DFT results

Within DFT (r2SCAN), MgB₂GeO₆ [R3̄] is found to have a median energy of the optical transitions of 12.79 eV.
PbMg2Cl6 [P-31m] (+3.38% shear strain between [1-100] and [11-20]) was studied in BEEF-vdW, where its median energy of the optical transitions equals 9.006 eV, its energy relative to the unstrained cell equals 1.518 meV/atom and its shear stress equals 0.547 GPa.
Pb₃Te₂Br₂ [C2/m] was studied in DFT (r2SCAN), where its median energy of the optical transitions equals 3.338 eV.
Within DFT-PBEsol, ZnPb₂Ge₂O₇ [P4̄2₁m] (under 3 GPa) is found to have a median energy of the optical transitions of 6.948 eV.
BTe [P3̄m1] was studied in HSE06+BSE, where its median energy of the optical transitions equals 4.662 eV.
Within DFT (LDA), AgLi₂F₃ [P3̄m1] is found to have a median energy of the optical transitions of 7.666 eV.
Within r2SCAN+rVV10, MgAsP [C222] is found to have a median energy of the optical transitions of 4.333 eV.
magnesium metasilicate post-perovskite was studied in SCAN, where its median energy of the optical transitions equals 14.44 eV.